Computed values

1. Zr3HfSb2 (P-4m2): r2SCAN meta-GGA mean Bader basin volume (Hf) 18.9 Å³, mean Bader basin volume (Zr) 17.9 Å³, mean Bader basin volume (Sb) 31.2 Å³
2. BaSrPt (P3m1): r2SCAN+rVV10 mean Bader basin volume (Ba) 40.4 Å³, mean Bader basin volume (Sr) 38.6 Å³, mean Bader basin volume (Pt) 45.2 Å³
3. SnGeSe3 (P21/c): r2SCAN+rVV10 mean Bader basin volume (Sn) 26.5 Å³, mean Bader basin volume (Ge) 15.6 Å³, mean Bader basin volume (Se) 31.8 Å³
4. Y3BBi (Pm-3m): r2SCAN+rVV10 mean Bader basin volume (Y) 18.1 Å³, mean Bader basin volume (B) 23.3 Å³, mean Bader basin volume (Bi) 48.9 Å³
5. Ga2Ir2La3 (Pbcm): r2SCAN meta-GGA mean Bader basin volume (La) 23.2 Å³, mean Bader basin volume (Ir) 26.2 Å³, mean Bader basin volume (Ga) 21.4 Å³
6. MnPt2Cu (P4/mmm): r2SCAN meta-GGA mean Bader basin volume (Mn) 9.8 Å³, mean Bader basin volume (Pt) 18.0 Å³, mean Bader basin volume (Cu) 10.7 Å³
7. MoHfGe (Pnma): r2SCAN meta-GGA mean Bader basin volume (Hf) 14.4 Å³, mean Bader basin volume (Mo) 17.9 Å³, mean Bader basin volume (Ge) 18.9 Å³
8. C11H8Cl3HgN3O (P-1): r2SCAN+rVV10 mean Bader basin volume (Hg) 20.6 Å³, mean Bader basin volume (C) 9.4 Å³, mean Bader basin volume (O) 17.9 Å³, mean Bader basin volume (N) 14.1 Å³, mean Bader basin volume (H) 5.8 Å³, mean Bader basin volume (Cl) 29.7 Å³
9. La2InSe (Cmcm): r2SCAN+rVV10 mean Bader basin volume (La) 25.8 Å³, mean Bader basin volume (In) 35.2 Å³, mean Bader basin volume (Se) 35.1 Å³
10. ZrAlBr7 (Pc): r2SCAN+rVV10 mean Bader basin volume (Al) 5.4 Å³, mean Bader basin volume (Zr) 13.3 Å³, mean Bader basin volume (Br) 39.1 Å³
11. PdTi6As2 (P-62m): r2SCAN meta-GGA mean Bader basin volume (Ti) 12.3 Å³, mean Bader basin volume (Pd) 24.6 Å³, mean Bader basin volume (As) 23.9 Å³
12. TaAgAu4 (P4/mmm): r2SCAN meta-GGA mean Bader basin volume (Ta) 14.1 Å³, mean Bader basin volume (Ag) 15.7 Å³, mean Bader basin volume (Au) 18.7 Å³
13. Zr3NiPd3As4 (Pm): r2SCAN meta-GGA mean Bader basin volume (Zr) 14.0 Å³, mean Bader basin volume (Ni) 13.7 Å³, mean Bader basin volume (Pd) 18.5 Å³, mean Bader basin volume (As) 21.1 Å³
14. Ga4Ir2RhSr (R-3m): r2SCAN meta-GGA mean Bader basin volume (Sr) 19.7 Å³, mean Bader basin volume (Rh) 15.5 Å³, mean Bader basin volume (Ir) 23.9 Å³, mean Bader basin volume (Ga) 14.7 Å³
15. MnCr4 (I4/m): r2SCAN meta-GGA mean Bader basin volume (Cr) 13.4 Å³, mean Bader basin volume (Mn) 13.7 Å³
16. ReGd3O7 (Cmcm): r2SCAN meta-GGA mean Bader basin volume (Gd) 14.4 Å³, mean Bader basin volume (Re) 10.2 Å³, mean Bader basin volume (O) 13.2 Å³
17. Al5AgS8 (F-43m): r2SCAN meta-GGA mean Bader basin volume (Ag) 20.1 Å³, mean Bader basin volume (Al) 5.0 Å³, mean Bader basin volume (S) 26.8 Å³
18. RuCo2Sc8 (C2/m): r2SCAN meta-GGA mean Bader basin volume (Sc) 14.4 Å³, mean Bader basin volume (Co) 32.6 Å³, mean Bader basin volume (Ru) 40.2 Å³
19. IrTlRbF6 (P-31c): r2SCAN meta-GGA mean Bader basin volume (Rb) 26.2 Å³, mean Bader basin volume (Tl) 31.6 Å³, mean Bader basin volume (Ir) 12.4 Å³, mean Bader basin volume (F) 14.9 Å³
20. ScLi3I6 (C2): r2SCAN+rVV10 mean Bader basin volume (Li) 4.1 Å³, mean Bader basin volume (Sc) 11.4 Å³, mean Bader basin volume (I) 48.2 Å³
21. HgAgTlBr4 (P21/m): r2SCAN+rVV10 mean Bader basin volume (Tl) 31.1 Å³, mean Bader basin volume (Ag) 21.6 Å³, mean Bader basin volume (Hg) 22.7 Å³, mean Bader basin volume (Br) 32.7 Å³
22. PdCa3As2 (Pnma): r2SCAN meta-GGA mean Bader basin volume (Ca) 14.9 Å³, mean Bader basin volume (Pd) 25.2 Å³, mean Bader basin volume (As) 37.4 Å³
23. Sc3PdO (I4/mcm): r2SCAN meta-GGA mean Bader basin volume (Sc) 11.7 Å³, mean Bader basin volume (Pd) 34.7 Å³, mean Bader basin volume (O) 12.0 Å³
24. Hf6Fe5Cu (Immm): r2SCAN meta-GGA mean Bader basin volume (Hf) 14.1 Å³, mean Bader basin volume (Fe) 17.4 Å³, mean Bader basin volume (Cu) 16.5 Å³